Simulation summary

adsorbate-free Cu(111) surface, ordered monolayer of the phosphonic acid C12H24F3O3P (R-PO(OH)2 → RPO3H* + ½ H2, R = 12,12,12-trifluorododecyl), 1-molecule cell, 4.55 molecules/nm²
functional: r²SCAN+rVV10 on rev-vdW-DF2 geometries
remark: not checked against measurements
reaction energy per molecule (from the uncoated surface and the gas, negative if favourable): -2.62 eV
work function of the uncoated surface: 4.96 eV